| Crystal | Space group | Case | Method | Remark | Formation energy [eV] |
|---|---|---|---|---|---|
| AgCuIrMg3Y3 | P3 | neutral Mg vacancy, pure-element reservoirs, 27-atom supercell | DFT-HSE06 | doubtful: it includes the strain energy of another functional's geometry | 1.39 |
| Zr2Pt9Sn | P4/mmm | neutral Pt vacancy (site 2 of 4), 24-atom cell, from the pure elements | optB88-vdW | doubtful: it includes the strain energy of another functional's geometry | 1.88 |
| AlBeGaTe4 | I-4 | neutral Ga antisite on the Al site, pure-element reservoirs, 35-atom supercell | DFT-PBEsol | - | 0.25 |
| NaPoSe2 | I41/amd | neutral Na vacancy, 32-atom cell, from the pure elements | DFT-HSE06 | doubtful: it includes the strain energy of another functional's geometry | 2.45 |